PET-OMAD-S (machine-learned potential) predicts that V6TeSe (space group P3) (at 3 GPa) has a mean atomic volume of 13.3 Å³/atom.

r²SCAN predicts that the tungsten boride WB2 (space group R-3m) has a density ρ of 12.43 g cm⁻³, an avg. NN distance rNN of 1.935 Å, a lattice constant a of 3.011 Å, a unit-cell edge length c of 20.97 Å and a mean bond length between the W site and its 10 nearest neighbours of 2.343 Å. As measured, WB2 (phase not stated) has a density of 13 g/cm³.

MACE-MPA-0 (machine-learned potential) gives intermetallic RhPdIn2 (space group P4/mmm) (ordering with P4/mmm symmetry, 67% of pairs unlike) (remark: doubtful: it relaxed to a cell whose proportions differ from the given one's by over 8%) a Voigt–Reuss–Hill shear modulus of 26.86 GPa, a Hill-averaged Young's modulus of 75.04 GPa, a highest phonon frequency at q = 0 for the cell used in the calculation of 173.1 cm-1, a relative energy vs. Fm-3m ordering of -7.741 meV atom⁻¹ and an isotropic Poisson ratio (VRH) of 0.397.

MS2 predicts that AuBr3 (space group R-3m) has a N(E) within ~0.2 eV of EF of 0.394 states/eV per atom and a Fermi velocity averaged over the Fermi surface of 2.016 10⁵ m/s.